{"formula": "GaAg2Li4", "sg": "Pmma, orthorhombic", "xc": "r²SCAN+rVV10", "ρ_calc [g/cm³]": 4.29, "atomization energy per atom [eV atom⁻¹]": 2.40, "D(E_F) [per eV per atom]": 0.284}
{"formula": "Bi2AgRbSe4", "sg": "R-3m, rhombohedral", "xc": "Slack's formula on r²SCAN+rVV10's elastic constants", "κ_lat at 300 K from Slack's equation [W/m·K]": 1.0}
{"formula": "CeSrN2", "sg": "Pmmm, orthorhombic", "xc": "r2SCAN", "theoretical VBM–CBM gap [eV]": 0.3}
{"formula": "PtFe3", "sg": "R-3m, rhombohedral", "case": "double counting: fixed, kelvin: 600", "xc": "PBEsol+DMFT at 600 K with a fixed double counting", "relative DMFT spectral weight of the magnetic ions at the poorer gap edge (taken as 0 for no gap or a gap set by a wide band) [%]": 0.0}
{"formula": "Gd4KO2N3", "sg": "R-3m, rhombohedral", "xc": "r2SCAN", "V/N [Å³/atom]": 16}
{"formula": "MoSiTe3", "sg": "R-3", "xc": "r²SCAN+rVV10", "V/N [Å³/atom]": 29}
{"formula": "MnSe", "sg": "P6422", "xc": "r2SCAN", "theoretical VBM–CBM gap [eV]": 1.6, "expt.": "MnSe (NaCl type, Fm-3m): band gap 2.5 eV"}
{"formula": "Fe5CuO8", "sg": "R-3m, rhombohedral", "xc": "r²SCAN+U", "E_form [eV atom⁻¹]": -1.5}